Simulation summary

aluminum nitride, zinc on the aluminum site next to lithium on the aluminum site, charge 0, spin 3/2, about Cs symmetry, nucleus: N with 3 Al at 1.89 to 1.92 Å and 1 Li at 2.13 Å, with the most spin, mean of 2 alike / HSE06 hybrid DFT / isotropic ¹⁴N hyperfine coupling a 6.36 MHz / axial ¹⁴N hyperfine coupling b (A∥ = a + 2b) 11.6 MHz / quadrupole coupling eQVzz/h of ¹⁴N 5.59 MHz / field-gradient asymmetry η 0.01 / net spin on the atom (in its Voronoi cell) 0.741 electrons / net s spin on the atom (in its PAW sphere) 0.016 electrons